{"formula": "(0001) Sr4Pt2Au surface", "sg": "R-3m", "case": "8.5 Å film", "xc": "r2SCAN meta-GGA", "average DOS within approximately ±0.2 eV of the Fermi level [states/eV per atom]": 0.445}
{"formula": "(010) SrPtCuAl5 surface", "sg": "Imm2", "case": "18.2 Å film", "xc": "r2SCAN+D3(BJ)-ATM+SOC", "average DOS within approximately ±0.2 eV of the Fermi level [states/eV per atom]": 0.289}
{"formula": "VWGeSi3", "sg": "Amm2", "case": "(010) surface, 9.0 Å film", "xc": "DFT (PBEsol)", "average DOS within approximately ±0.2 eV of the Fermi level [states/eV per atom]": 0.729}
{"formula": "SrInN", "sg": "P4/nmm", "xc": "vdW-DF2", "average DOS within approximately ±0.2 eV of the Fermi level [states/eV per atom]": 0.168}